Crystal; Symmetry; Case; Method; Result; measured
scheelite-type HfGeO4; -; -; DFT (PBE); "a 4.889 Å; unit cell dimension c 10.59 Å; density ρ 8.269 g/cm3; mean nearest-neighbor separation 1.851 Å"; a = 4.862 Å (scheelite, X-ray diffraction)
rhombohedral Li2NbBiO6; R-3, rhombohedral; uniaxial strain ∥ [0001]: +1.5%; DFT (PBEsol); "a 5.186 Å; unit cell dimension c 14.53 Å; density ρ 6.062 g/cm3; mean nearest-neighbor separation 1.976 Å; minimum first-shell distance around Li 1.959 Å; longest Li–X distance (X = first-shell neighbor) 1.959 Å"; -
tetragonal FeCoGa2; P4/mmm, tetragonal; uniaxial strain ∥ [110]: -1.2%; DFT (PBEsol); "a 2.828 Å; unit cell dimension c 5.728 Å; density ρ 9.214 g/cm3; mean nearest-neighbor separation 2.448 Å; minimum first-shell distance around Fe 2.447 Å; longest Fe–X distance (X = first-shell neighbor) 2.467 Å"; -
tetragonal InBN2; P-4m2, tetragonal; uniaxial strain ∥ [110]: +0.5%; DFT (PBE); "a 2.950 Å; unit cell dimension c 4.692 Å; density ρ 6.248 g/cm3; mean nearest-neighbor separation 1.794 Å; minimum first-shell distance around B 1.680 Å; longest B–X distance (X = first-shell neighbor) 1.680 Å"; -
Pd; Fm-3m; at 2.5 GPa; DFT (PBEsol); "a 3.858 Å; density ρ 12.31 g/cm3; mean nearest-neighbor separation 2.728 Å; minimum first-shell distance around Pd 2.728 Å; longest Pd–X distance (X = first-shell neighbor) 2.728 Å; dilatation ΔV/V -1.179 %"; "Pd (Fm-3m) at ambient pressure: a = 3.891 Å; Pd (cubic, Fm-3m) at ambient pressure: density = 11.97 g/cm³ (273.15 K)"
tetragonal SiO2; I4/mmm, tetragonal; +1% equibiaxial strain in (001); r2SCAN meta-GGA; "a 9.031 Å; unit cell dimension c 5.186 Å; density ρ 1.887 g/cm3; mean nearest-neighbor separation 1.607 Å; minimum first-shell distance around O 1.604 Å; longest O–X distance (X = first-shell neighbor) 1.614 Å"; unstrained SiO2 (phase not stated): density = 2.65 g/cm³ (crystalline)
Fe2PtPd; P4/mmm; spins ferromagnetic; DFT (PBEsol); "a 3.787 Å; unit cell dimension c 3.705 Å; density ρ 12.92 g/cm3; mean nearest-neighbor separation 2.649 Å"; -
Pb2ZrSnO6; Pmm2; -; DFT (PBEsol); "a 4.109 Å; b 8.174 Å; unit cell dimension c 4.193 Å; density ρ 8.494 g/cm3; mean nearest-neighbor separation 2.129 Å; minimum first-shell distance around Zr 1.980 Å"; -